First-principles data

Task: estimate the r²SCAN+rVV10 result for Pb3ZrO5 in Pmma.
Answer: mean atomic volume 17 Å³ per atom

Q: What does r²SCAN give for the (21-30) Pr3Lu3CrSbTe surface in P-6?
A: The surface energy σ is 0.9 J m-2.

Task: estimate the r²SCAN+rVV10 result for BiCuTiO4 in P4mm.
Answer: computed E_gap 1.8 eV

Task: estimate the r²SCAN+rVV10 result for SnS6 in P-1.
Answer: mean atomic volume 26 Å³ per atom

Task: estimate the HSE06 result for NiW2O6 in P2_1/c.
Answer: net magnetization 0.0 Bohr magnetons per atom

Q: What does r²SCAN+rVV10 give for PNO5 in Pmna?
A: The crystallographic density Dx is 2.24 g/cc, the energy relative to competing phases is 79 meV atom⁻¹ and the cohesive energy is 4.33 eV per atom.

Task: estimate the r²SCAN result for the (12-31) Ni12Al11Si surface in P3 (spin polarisation off).
Answer: surface energy σ 2.1 J m-2

Q: What does PBEsol+DMFT at 600 K with a fixed double counting give for Fe3Ni2Cu3 in P4mm (double counting: fixed, bands: pbesol, kelvin: 600)?
A: The relative DMFT spectral weight of the magnetic ions at the poorer gap edge (taken as 0 for no gap or a gap set by a wide band) is 0.00 % and the site-averaged persistent magnetic moment μ_Fe in DMFT is 2.31 Bohr magnetons.

Q: What does G₀W₀@r²SCAN give for Co2O3 in I-4m2 (start: r²SCAN)?
A: The G0W0 quasiparticle band gap (r2SCAN starting point) is 1.55 eV, the smallest same-spin direct gap from G0W0 on top of r²SCAN is 1.61 eV, the CBM exchange splitting ΔEex (G₀W₀/r²SCAN) is 0.00 eV and the VBM spin splitting from G0W0 with an r2SCAN starting point is 0.00 eV.
In experiments on Co2O3 (phase not stated), the band gap is 1.8 eV (approximate value).

Q: What does r²SCAN give for FeZnGa in C2/m?
A: The crystallographic density Dx is 7.81 g/cc, the cohesive energy is 2.93 eV per atom and the DOS(EF) is 0.365 per eV per atom.

Task: estimate the r²SCAN result for Rh3Te8 in P2_1/c.
Answer: bulk modulus 65 GPa

Q: What does spin-polarised G₀W₀@r²SCAN give for FeV(BO3)2 in R-3 (start: r²SCAN)?
A: The G0W0 quasiparticle energy of the lowest unoccupied d level measured from EC (r2SCAN start) is 0.00 eV.

Q: What does r²SCAN give for Ba3RhAs3 in Cmcm?
A: The computed E_gap is 0.0 eV.

Q: What does r²SCAN+U give for Cu2FeSc2RhO7 in R3m?
A: The magnetisation with non-collinear order allowed is 0.00 T and the m_net per magnetic atom (spins free to rotate) is 0.00 Bohr magnetons.

Task: estimate the r²SCAN result for FeGe2 in Cmce.
Answer: net magnetization 0.0 Bohr magnetons per atom

Task: estimate the r²SCAN result for Ca2CrOsO6 in P21/c.
Answer: modulus of rigidity 97 GPa and tensile modulus 248 GPa